First-principles data

1. amorphous InGaZnO4 of low density (4.75 g/cm³), O atom (bonded to 2 In and 1 Ga; 2.42 Å from the defect) at interstitial H (charge +1; as a hydroxyl; nearest metals Zn at 2.6 Å, In at 2.6 Å, In at 2.7 Å, Ga at 3.3 Å and Ga at 3.6 Å): LAK on r2SCAN geometries (remark: such values missed their lab check; a learned potential made the glass; includes a lasting rearrangement of the glass) ¹⁷O C_Q 3.65 MHz